LAK on r2SCAN geometries gives a Ga atom (bonded to 4 O; 2.31 Å from the defect) at interstitial H (charge +1; as a hydroxyl; nearest metals Ga at 2.3 Å, Ga at 2.6 Å, In at 2.8 Å, In at 3.1 Å and In at 3.1 Å) in amorphous InGaZnO4 (cooled at 3 K/ps) (remark: such values missed their lab check; a learned potential made the glass) a quadrupole interaction constant C_Q of the ⁷¹Ga nucleus of -22.6 MHz.